DFT results

strontium pyroniobate (space group C2/m)
functional: r2SCAN
K0: 80 GPa

V5B2S (space group I4/mcm)
functional: r2SCAN
unscreened plasma energy of the conduction electrons: 4.13 eV
lowest unscreened intraband plasma energy over electric-field directions: 3.88 eV
lowest volume plasmon energy Ep: 22.83 eV
solar absorptance αs (opaque): 41 %
visible light transmittance of a 10 nm film: 19 %
spectral extent of optical hyperbolicity: 0.00 eV

LaInSnBi intermetallic (space group Pmmm)
functional: r2SCAN+rVV10
remark: metallic, and in good metals electrons carry most of the heat
Pugh ratio (K/G): 2.12
longitudinal sound velocity vL: 3.32 km s⁻¹
transverse sound velocity: 1.79 km s⁻¹
average sound speed v_avg: 2.00 km s⁻¹
characteristic Debye temperature Θ: 195 K
lower limit of lattice thermal conductivity: 0.41 W/m-K

TlHSO4 (space group P2_1/c)
functional: r2SCAN+rVV10
E_hull: 0.0 meV/atom
energy of cohesion: 4.09 eV per atom
ρ_calc: 5.15 g/cc
formation enthalpy with spin-orbit coupling: -1.319 eV per atom